Computed values

YSc2SbTe3 [P21/m, monoclinic] by r2SCAN+rVV10 => density 5.40 g/cm³, energy above competing phases 52 meV/atom, cohesive energy 4.68 eV/atom, states at Fermi level 0.08 per eV per atom
Cs2HgSiTe4 [I-42m] by r2SCAN+rVV10 => density 5.56 g/cm³, energy above competing phases 6 meV/atom, cohesive energy 2.82 eV/atom
PrCo2As2 [I4/mmm, tetragonal] by r²SCAN => density 8.08 g/cm³, energy above competing phases 65 meV/atom, states at Fermi level 0.42 per eV per atom
Sm3Ru2Ge4 [C2/m, monoclinic] by r²SCAN => density 8.45 g/cm³, energy above competing phases 19 meV/atom, states at Fermi level 0.43 per eV per atom
Tm5URu6 [Immm, orthorhombic] by r²SCAN => density 12.61 g/cm³, energy above competing phases -92 meV/atom, states at Fermi level 0.45 per eV per atom
Nb2PdTe6 [P-31m, trigonal] by r2SCAN+rVV10 => density 7.03 g/cm³, energy above competing phases 138 meV/atom, cohesive energy 4.01 eV/atom, states at Fermi level 0.66 per eV per atom
Sc8Co8Ga39 [I4/mmm, tetragonal], spin polarisation off by r²SCAN => density 6.72 g/cm³, cohesive energy 3.71 eV/atom, states at Fermi level 0.271 per eV per atom
CaZnSi2O6 clinopyroxene by r²SCAN => density 3.85 g/cm³, energy above competing phases 10 meV/atom, cohesive energy 5.87 eV/atom
GeAs4Te7 [P-3m1, trigonal] by r²SCAN => density 6.05 g/cm³, energy above competing phases 38 meV/atom, cohesive energy 2.58 eV/atom
ThRh4B4 [P42/nmc] by GGA-PBEsol => density 10.71 g/cm³, energy above competing phases 22 meV/atom, states at Fermi level 0.36 per eV per atom
ordered Mg1.5Cd1.5Ag [P-62m, hexagonal] by r²SCAN => density 6.48 g/cm³, energy above competing phases 17 meV/atom, states at Fermi level 0.25 per eV per atom
Ge6Sb3Te12F [Cm, monoclinic], spin polarisation off by r2SCAN+rVV10 => density 5.97 g/cm³, cohesive energy 3.02 eV/atom, states at Fermi level 0.394 per eV per atom
Sc2Mg2Ni [I4/mmm, tetragonal] by r2SCAN+rVV10 => density 3.29 g/cm³, energy above competing phases -4 meV/atom, cohesive energy 3.61 eV/atom, states at Fermi level 0.46 per eV per atom
AgMg2InTe4 [I-42m, tetragonal] by r²SCAN => density 4.78 g/cm³, energy above competing phases 8 meV/atom, cohesive energy 2.93 eV/atom
V2AlB6 [P6/mmm] by r²SCAN => density 4.47 g/cm³, energy above competing phases 27 meV/atom, cohesive energy 6.07 eV/atom, states at Fermi level 0.24 per eV per atom
RaTm2O4 [Cmcm, orthorhombic] by r²SCAN => density 9.52 g/cm³, energy above competing phases 85 meV/atom
Sr2ZnAsN [P4/mmm, tetragonal] by r2SCAN+rVV10 => density 5.10 g/cm³, energy above competing phases 155 meV/atom, cohesive energy 3.55 eV/atom, states at Fermi level 0.15 per eV per atom
LuGaO3 [P63/mmc, hexagonal] by r²SCAN => density 8.16 g/cm³, energy above competing phases 36 meV/atom, cohesive energy 6.11 eV/atom; vs experiment: LuGaO3 (phase not stated): density = 8.8 g/cm³
K2ZrO3 [Pnma, orthorhombic] by r2SCAN+rVV10 => density 3.44 g/cm³, energy above competing phases 24 meV/atom, cohesive energy 5.45 eV/atom; vs experiment: density = 3.3 g/cm³ (single crystal, X-ray density, X-ray diffraction)
LiBeN [P21/c] by r2SCAN+rVV10 => density 1.99 g/cm³, energy above competing phases 6 meV/atom, cohesive energy 4.46 eV/atom
2H-BaCoO3 by r2SCAN+rVV10 => density 6.32 g/cm³, energy above competing phases -67 meV/atom, cohesive energy 5.27 eV/atom, states at Fermi level 0.49 per eV per atom; vs experiment: density = 6.1 g/cm³ (BaNiO3 type)
La3Ni3Bi [P63/m, hexagonal] by r2SCAN+rVV10 => density 7.84 g/cm³, energy above competing phases 19 meV/atom, cohesive energy 4.83 eV/atom, states at Fermi level 0.47 per eV per atom
La2AgIn8 [P4/mmm] by revTPSS => density 7.80 g/cm³, states at Fermi level 0.39 per eV per atom
Dy2Be2GeO7 [P-421m, tetragonal] by r²SCAN => density 6.71 g/cm³, energy above competing phases -17 meV/atom
ordered Ge0.5Si0.5S2 [I-4, tetragonal] by r2SCAN+rVV10 => density 2.81 g/cm³, energy above competing phases -1 meV/atom, cohesive energy 4.11 eV/atom
CaPd4Au8 [I4/mmm, tetragonal] by r²SCAN => density 14.36 g/cm³, energy above competing phases 32 meV/atom, cohesive energy 3.79 eV/atom, states at Fermi level 0.34 per eV per atom
V2CuC [P63/mmc, hexagonal] by r²SCAN => density 6.50 g/cm³, energy above competing phases 166 meV/atom, cohesive energy 5.48 eV/atom, states at Fermi level 0.81 per eV per atom
Cr3Al2B2 [Cmmm, orthorhombic] by r²SCAN => density 5.08 g/cm³, energy above competing phases 11 meV/atom, cohesive energy 4.62 eV/atom, states at Fermi level 0.40 per eV per atom
AgSn8W7O32 [P1] by r²SCAN => density 7.26 g/cm³, energy above competing phases 138 meV/atom, cohesive energy 5.53 eV/atom
Li24Nb7TcO32 [Cm, monoclinic] by r²SCAN => density 4.02 g/cm³, energy above competing phases 6 meV/atom, cohesive energy 5.36 eV/atom
TiTa2C2 [C2/c, monoclinic] by r²SCAN => density 11.37 g/cm³, energy above competing phases 121 meV/atom, cohesive energy 7.87 eV/atom, states at Fermi level 0.54 per eV per atom
Hf14ZrNbO32 [P1, triclinic] by r²SCAN => density 9.59 g/cm³, energy above competing phases 9 meV/atom, cohesive energy 7.73 eV/atom